{"compound": "HfTaC2", "space_group": "R-3m", "method": "r²SCAN", "resistivity times mean free path along worst axis [×10⁻¹⁶ Ω m²]": 10.6}
{"compound": "FrTl4F5", "space_group": "C2/m", "method": "r²SCAN", "hole mass (along b) [m_e]": 0.93, "hole mass (at 2° from the normal to the bc plane) [m_e]": 1.6, "hole mass (at 2° from c) [m_e]": 2.5}
{"compound": "Ca2HfPt7P3", "space_group": "I-4m2", "method": "r²SCAN", "states at the Fermi level [per eV per atom]": 0.32}
{"compound": "LaRuIr2Al4", "space_group": "R-3m", "method": "r²SCAN", "unscreened plasma energy of free electrons [eV]": 3.77, "least unscreened plasma energy over polarisations [eV]": 2.19, "lowest plasmon [eV]": 16.24, "plasmonic quality −ε1/ε2 at 633 nm": 0.02, "sunlight absorbed by an opaque piece [%]": 47, "daylight through a 10 nm film [%]": 33}